Calculated properties

- a free-standing (100) film of 6 cation layers cut from rutile (P42/mnm) TiO2, 2×2 cell, with 1 × (3 O replaced by 2 N) on each face per 54 Å² cell: r2SCAN+rVV10 (remark: not checked against measurements) tensile surface stress along the 5.90 Å in-plane lattice vector (compression negative) -0.11 N/m, surface stress σs perpendicular to the 5.90 Å cell vector (negative if compressive) -1.66 N/m, shear surface stress abs(f12) (axis 1 along the 5.90 Å lattice vector) 0.10 N/m
- rutile tin dioxide, Tc at the Sn position (Tc_{Sn}), charge +1, spin 1, about C2h symmetry, nucleus: O with 1 Tc at 1.99 Å and 2 Sn at 2.09 to 2.10 Å, 1.99 Å from the atom with the most spin, mean of 2 alike: r2SCAN on HSE06 geometries oxygen-17 quadrupole coupling constant (QCC) 5.53 MHz, spin-up minus spin-down electron count in the atom's Voronoi cell 0.089 electrons
- a free-standing (101) film of 8 cation layers cut from polar orthorhombic (Pca21) HfO2, polar axis c, 1×2 cell, with 3 × (F⁻ added on the positive face and O replaced by F on the negative face) per 73 Å² cell: one-shot HSE06 on r2SCAN+rVV10 orbitals and geometries (remark: not checked against measurements; the bare film is only metastable) ionisation energy change ΔIE from the bare film (bulk band-edge reference, two-face average) 1.01 eV
- fivefold site of GaF₃(011̄2), reaction GaBr2* + F* → Ga vacancy + GaFBr2(g) at a top Ga atom (originally bonded to 5 F), cell area 2.01 nm²: RPBE//r2SCAN+rVV10 (remark: not checked against measurements; a state may be metastable) desorption energy of the etching product 0.66 eV
- gaseous CoCp(PH3), name: (cyclopentadienyl)(phosphine)cobalt: binary-encounter-Bethe (BEB) theory on G0W0 levels//ωB97X-D3(BJ) (remark: not checked against measurements) ionization rate constant Kiz for Maxwellian electrons at Te = 2 eV 1.4e-15 m³/s, ionization rate constant Kiz for Maxwellian electrons at Te = 3 eV 7.5e-15 m³/s, ionization rate constant Kiz for Maxwellian electrons at Te = 5 eV 3.7e-14 m³/s, ionization rate constant Kiz for Maxwellian electrons at Te = 10 eV 1.6e-13 m³/s
- clean (001) facet of m-WO₃, ligand transfer O* + SO2Cl2 → O-SO2Cl* + Cl*, which hands Cl to a top W atom (originally bonded to 5 O), cell area 1.08 nm²: r2SCAN+rVV10 interatomic Cl-W distance in the activated complex (bond made by the reaction) 2.61 Å, interatomic S-O distance in the activated complex (bond made by the reaction) 1.93 Å, interatomic S-Cl distance in the activated complex (bond cleaved by the reaction) 2.78 Å, lower bound for the TS imaginary mode (magnitude) 184 cm-1
- HF-mediated Zn–Te bond scission in the ZnTe model cluster Zn(OH)(H₂O)₂-TeH in water, 3 additional explicit water molecules, 1 M etchant, pathway in which the metal first binds the incoming group: r2SCAN-D4/SMD//B3LYP-D4 (remark: this method missed its lab check; includes the metal's uptake of water; the metal may hold too few waters) ΔG of the reactant complex vs. separated reactants (25 °C) -39.9 kJ mol⁻¹, ΔG of TS1 for Zn-F bond formation at 25 °C with respect to the separate reactants -14.4 kJ mol⁻¹, G_rel of the intermediate after coordination of a new non-water ligand to the metal and before bond cleavage (25 °C, reference: separated reactants) -43.4 kJ mol⁻¹, relative Gibbs energy of the post-reaction complex (25 °C, separated reactants as zero) -7.6 kJ mol⁻¹
- gaseous Pt(acac)2, name: bis(acetylacetonato)platinum: G0W0@ωB97X-D3(BJ)//ωB97X-D3(BJ) (remark: not checked against measurements) ionization energy of occupied level 25, counted from the highest, degenerate levels grouped 18.5 eV, ionization energy of occupied level 26, counted from the highest, degenerate levels grouped 19.3 eV, ionization energy of occupied level 27, counted from the highest, degenerate levels grouped 22.6 eV, ionization energy of occupied level 28, counted from the highest, degenerate levels grouped 23.9 eV, ionization energy of occupied level 29, counted from the highest, degenerate levels grouped 24.6 eV, ionization energy of occupied level 30, counted from the highest, degenerate levels grouped 31.6 eV
- monoclinic ZrO2 [P21/c], La on Zr's site next to Y on Zr's site, charge -1, spin 1/2, about C1 symmetry, nucleus: Zr with 7 O at 2.05 to 2.25 Å, 3.07 Å from the atom with the most spin: r2SCAN on HSE06 geometries (remark: this charge is never the stable one) quadrupole interaction constant eQV_zz/h for zirconium-91 -17.9 MHz, spin-up minus spin-down electron count in the atom's Voronoi cell -0.005 electrons
- titanium disilicide [Cmcm], Ir at the Ti position (Ir_{Ti}), Δμi ≤ 0 and vacancy E_f ≥ 0 as the only bounds on the rich limits, no limits from other compounds: RPBE on r2SCAN geometries (remark: not checked against measurements) solution energy of Ir under Ti-rich conditions, relative to bulk Ir 2.01 eV, solution energy of Ir under Si-rich conditions, relative to bulk Ir 0.63 eV
- hexagonal lanthanum oxide [P3̄m1], Ni at the La position (Ni_{La}), spin state with total moment 5 μB for defect charge +2 and 4 μB for defect charge +1: HSE06 + one-dimensional multiphonon theory (remark: the same atoms are lower as another defect; the spin is unsure; the carrier changes its orbital on the way; one vibration describes it poorly; the host also self-traps holes; from an extrapolated curve; such values missed their lab check badly, and real capture can be far faster) direct NMP hole capture cross section, 300 K, charge state +1 6.2e-17 cm², direct NMP hole capture cross section, 150 K, charge state +1 1.1e-17 cm², direct NMP hole capture cross section, 450 K, charge state +1 1.3e-16 cm², hole trapping coefficient at 300 K via direct multiphonon emission, trap charge state +1 prior to capture 4.8e-10 cm³/s, Ea of the hole-capture cross-section σp(T) around 300 K (initial charge state q = +1) 0.05 eV
- amorphous In-Ga-Zn-O (In:Ga:Zn = 3:2:1), O atom (bonded to 3 In and 1 Ga; 3.90 Å from the defect) at an O vacancy holding one H (charge +1; as H on metal; the missing O was bonded to 1 In, 1 Ga and 1 Zn; nearest metals Ga at 1.8 Å, In at 2.1 Å, Zn at 2.3 Å, Ga at 3.1 Å and In at 3.7 Å): LAK on r2SCAN geometries (remark: such values missed their lab check; a learned potential made the glass; the sign means little, as η is near 1) ¹⁷O quadrupole coupling constant (C_Q) 2.24 MHz
- a-SiBCN (8 at.% H, Si₂₈B₂₄N₅₄C₈H₁₀ supercell), reaction Si-N + HBr → Si-Br + H-N of one molecule with one Si-N bond, one site chosen for a low TS energy: bond length 1.78 Å, Si under attack bound to 3 N and 1 C, departing N bound to 3 Si at 107° and 119° from the bond: r2SCAN+rVV10 (remark: the glass is a bond-switching model; this glass's gap and easiest reactions may be those of defects; the molecule splits at another bond first; the attacked bond doesn't fully break) calculated cell bandgap at the Γ point after the reaction 2.99 eV
- Ga₂O₃ in the amorphous state, O atom (bonded to 3 Ga; 3.10 Å from the defect) at an O vacancy with one H 2.3 Å away (charge -1; as H on metal; the missing O was bonded to 3 Ga; the metals nearest to the vacant site are Ga at 1.0 Å, Ga at 1.7 Å, Ga at 3.0 Å, Ga at 3.5 Å and Ga at 3.6 Å): r²SCAN (remark: such values missed their lab check; a learned potential made the glass; metals trap two of the electrons; includes a lasting rearrangement of the glass) ¹⁷O quadrupole coupling constant (C_Q) 5.26 MHz, quadrupolar asymmetry parameter ηQ 0.29
- V_In near the interface of coherently strained In₀.₅Ga₀.₅As on InP(001), interface 1, 8.1 Å into In₀.₅Ga₀.₅As, 4×As coordination: TASK (remark: one site in one model; the defect moves or rebonds away from this site; not converged with the cell's size; the same calculation in HSE06 missed its lab check) +1/-2 trap level above the In₀.₅Ga₀.₅As valence band edge 0.29 eV
- bare (111)-oriented copper surface, Cl atom (bonded to Al, and to Cu of the surface; one of 2 alike) of intact adsorbed AlMeCl2, surface coverage 1.14 nm⁻²: r2SCAN ΔSCF on r2SCAN+rVV10 geometries (remark: its lab check passed, but had no case like this) binding energy of the Cl 2p3/2 photoemission line (zero at the Fermi level, calibrated using one measured line) 198.57 eV